Computed values

r²SCAN with spin–orbit coupling predicts that Cs2KAlH6 (Fm-3m) has a spin splitting ΔE_VB of 0.00 meV, a valence-band spin-splitting coefficient α of 0.00 eV Å, a conduction-band spin splitting Δ_c of 0.00 meV and a conduction-band spin-splitting coefficient α of 0.00 eV Å.

r²SCAN with spin–orbit coupling predicts that Cs2 H6 Hg1 Pt1 (P-3m1, trigonal) has a spin splitting ΔE_VB of 0.00 meV, a valence-band spin-splitting coefficient α of 0.00 eV Å, a conduction-band spin splitting Δ_c of 0.00 meV and a conduction-band spin-splitting coefficient α of 0.00 eV Å.